Computed values

According to r2SCAN, an ordered alloy with P on 1 of 16 Ge sites in Ge [Fd-3m] (charge-neutral Ge15P cell with R3m symmetry, under [111] uniaxial tensile stress, remaining stresses zero) has a volume change at 15% tensile strain of 10.7 %, a volume change at 17.5% tensile strain of 12.6 % and a volume change at 20% tensile strain of 14.8 %.
According to r2SCAN, an ordered alloy with As on 1 of 16 Mo sites in Mo [Im-3m] (neutral Mo15As cell of symmetry Pm-3m, in tension along [100], other stresses relaxed) has a volume change at 1% tensile strain of 0.4 %, a volume change at 2.5% tensile strain of 1.0 %, a volume change at 5% tensile strain of 2.0 %, a volume change at 7.5% tensile strain of 3.0 %, a volume change at 10% tensile strain of 3.8 % and a volume change at 12.5% tensile strain of 4.4 %.
At the r2SCAN level, Ti5Si3 [P63/mcm] (Mn5Si3-type structure, in tension along [0001], other stresses relaxed) (remark: run without spin, though a magnetic state lies lower at the highest stress; past the first instability in r2SCAN) shows a volume change at 25% tensile strain of 16.7 % and a volume change at 27.5% tensile strain of 17.5 %.
According to r2SCAN, SiC [F-43m] (in compression along [100], other stresses relaxed) has a ΔV/V0 at a compressive strain of 0.8% of -0.4 %, a ΔV/V0 at a compressive strain of 2% of -1.0 %, a ΔV/V0 at a compressive strain of 4% of -1.9 %, a ΔV/V0 at a compressive strain of 6% of -2.8 %, a ΔV/V0 at a compressive strain of 8% of -3.6 % and a ΔV/V0 at a compressive strain of 10% of -4.4 %.
At the r2SCAN level, Ru [Fm-3m] (fully relaxed (001)[100] shear deformation) (remark: past the first instability in r2SCAN) shows a volume strain εV under 7% applied shear strain of 0.5 %, a volume strain εV under 10.5% applied shear strain of 1.0 %, a volume strain εV under 14% applied shear strain of 1.7 %, a volume strain εV under 17.5% applied shear strain of 2.7 %, a volume strain εV under 21% applied shear strain of 3.6 % and a volume strain εV under 21.9% applied shear strain of 3.9 %.
According to r2SCAN, an ordered alloy with O on 1 of 8 N sites in AlN [P63mc] (wurtzite-type Al8N7O, charge-neutral Cm cell, (10-10)[-12-10] shear with the remaining stresses relaxed to zero) (remark: the cell distorts with no load, and only one orientation of that was followed) has a volume strain εV under 1.4% applied shear strain of 0.1 %, a volume strain εV under 3.5% applied shear strain of 0.1 %, a volume strain εV under 7% applied shear strain of 0.2 %, a volume strain εV under 10.5% applied shear strain of 0.2 %, a volume strain εV under 14% applied shear strain of 0.0 % and a volume strain εV under 17.5% applied shear strain of -0.3 %.
At the r2SCAN level, Al3Sc [Pm-3m] (L12 structure, in shear on (110) along [1-10], other stresses relaxed) shows a volume strain εV under 1.4% applied shear strain of 0.0 %, a volume strain εV under 3.5% applied shear strain of 0.1 %, a volume strain εV under 7% applied shear strain of 0.2 %, a volume strain εV under 10.5% applied shear strain of 0.6 %, a volume strain εV under 14% applied shear strain of 1.1 % and a volume strain εV under 17.5% applied shear strain of 1.7 %.
At the r2SCAN level, CoAl [Pm-3m] (under uniaxial strain perpendicular to (110), in-plane lattice parameters fixed) (remark: run without spin, though a magnetic state lies lower at the highest stress) shows a volume change at 1.2% tensile strain of 1.2 %, a volume change at 3% tensile strain of 3.0 %, a volume change at 6% tensile strain of 6.0 %, a volume change at 9% tensile strain of 9.0 % and a volume change at 12% tensile strain of 12.0 %.